Computed values

formula; system; method; remark; result
Nb dopant on the Hf site at the 180° (010) domain wall in orthorhombic Pca2_1 HfO2; with the tetragonal pattern kept and the polar layers in register, charge +1, defect at (0, 0, 0) of the non-polar parent's cell, one defect per 53 Å² of wall, wall moving with oxygen staying in its cation tetrahedron; PBEsol on r2SCAN+rVV10 geometries; "not checked against measurements; uncorrected for its images' field, which can attract the wall"; "activation energy of the single wall step that crosses the defect, taken in the easier direction 0.327 eV; migration barrier for the domain-wall step through the defect, harder direction 0.357 eV; overall activation energy for the domain wall to cross the defect, easier direction 0.447 eV; Ea for domain-wall motion past the defect (overall, hard direction) 0.448 eV"
gas-phase reaction ZnMeF → ZnMe + F; -; PBE0-D3(BJ); -; "Zn-F bond length to the leaving ligand in the reactant 1.741 Å; overall Wiberg-Mayer bond order between the leaving ligand and the rest of the complex 0.31; relaxed force constant of the bond that breaks 387 N/m; Bader fragment charge of the leaving ligand before dissociation -0.73 e; De to unrelaxed fragments 534 kJ/mol"